Compound & Symmetry & System & Theory & Result \\
\hline
InAl3P2As2 & R3m & -1% biaxial strain in the (0001) plane & GFN1-xTB (tight binding) & strain-induced change in total energy 1.863 meV atom⁻¹; ⟨σ$_∥$⟩ (tension positive) -1.321 GPa \\
K$_2$MgGeSe$_4$ & I$\bar{4}$2m & +3.6% biaxial strain in the (110) plane & r²SCAN & strain-induced change in total energy 11.90 meV atom⁻¹; ⟨σ$_∥$⟩ (tension positive) 1.852 GPa \\
AgCuAsO$_4$ & I$\bar{4}$ & +1.5% shear strain between [100] and [001] & SevenNet-0 (machine-learned potential) & strain-induced change in total energy 0.157 meV atom⁻¹; τ$_{shear}$ 0.229 GPa \\
SnBi$_4$S$_7$ & P$\bar{3}$m1 & -2.4% uniaxial strain along [11-20] & vdW-DF2 & strain-induced change in total energy 3.464 meV atom⁻¹; uniaxial normal stress (compression negative) -1.576 GPa \\
ZnAl$_2$O$_4$ spinel & - & -2.25% uniaxial strain along [110] & PBEsol & strain-induced change in total energy 4.307 meV atom⁻¹; uniaxial normal stress (compression negative) -6.516 GPa \\
LiZrRhSn & F$\bar{4}$3m & -0.75% biaxial strain in the (001) plane & PBEsol & strain-induced change in total energy 1.223 meV atom⁻¹; ⟨σ$_∥$⟩ (tension positive) -1.514 GPa \\
wurtzite GaN & P6$_3$mc & +2.25% shear strain between [11-20] and [1-100] & r²SCAN & strain-induced change in total energy 2.069 meV atom⁻¹; τ$_{shear}$ 2.591 GPa \\
cubic MnZrF$_6$ & - & -1% biaxial strain in the (001) plane & PET-OMat-S (machine-learned potential) & strain-induced change in total energy 2.069 meV atom⁻¹; ⟨σ$_∥$⟩ (tension positive) -1.900 GPa \\